First-principles data

We ran r²SCAN+rVV10 on Cd<sub>2</sub>MnTe<sub>3</sub> (space group #119) and found that its average volume per atom is 33.3 Å^3/atom.

When LiClO4 (Pnma) is measured, the formation enthalpy is -380.7 kJ/mol (298 K). We ran r2SCAN on LiClO4 (space group Pnma) and found that its formation energy per atom is -0.65 eV atom⁻¹.

When CaZnSbH (space group #129) is calculated with r²SCAN+rVV10, the net spin moment is 0.00 μB/atom.

We ran r2SCAN on the (010) surface of TiSn9O20 (space group C2/m) and found that its specific surface energy is 1.26 J/m^2.